Calculated properties

Q: What does HSE06 give for the P_{Cu} defect (site 2 of 2) in kesterite Cu2ZnGeTe4 (1 out of 8)?
A: The calculated E_gap (HOMO-LUMO) is 0.000 eV.

Q: What does HSE06 give for the neutral V_{Ni} defect (site 2 of 3) in Y2Ni4ZnAs3 (space group #115) (30-atom host supercell, chemical potentials taken from the elemental phases) (remark: doubtful: it includes the strain energy of another functional's geometry)?
A: The defect formation energy is 0.80 eV.

Q: What does HSE06 give for the (110) surface of RbBaHgBi (space group F-43m) (5.9 Å film)?
A: The calculated energy gap is 1.26 eV.

Task: estimate the MACE-MPA-0 (machine-learned potential) result for NiAu2 (space group #12).
Answer: softest optical mode frequency at q = 0 (negative if unstable) 60.30 cm^-1

Q: What does r²SCAN give for Fe3Pt5Ni2 (space group P2/m)?
A: The cell parameter a is 6.092 Å, the b lattice parameter is 3.660 Å, the unit cell dimension c is 6.100 Å, the ρ is 15.39 g/cm^3, the mean nearest-neighbor separation is 2.643 Å and the β angle of the conventional unit cell is 90.37 degrees.

Task: estimate the r²SCAN result for In15FeP16 (space group I-43m).
Answer: maximum site-projected spin moment 3.602 μ_B

Task: estimate the HSE06 result for the neutral P_{As} defect (site 2 of 5) in Ga8P3As5 (space group #8) (32-atom host supercell, chemical potentials taken from the elemental phases) (remark: doubtful: it includes the strain energy of another functional's geometry).
Answer: defect formation energy -0.12 eV

Q: What does non-SCC DFTB (tight binding) give for the (100) face of disilicon carbide (space group #119) (thickness t = 8.1 Å)?
A: The surface formation energy is 1.63 J/m^2.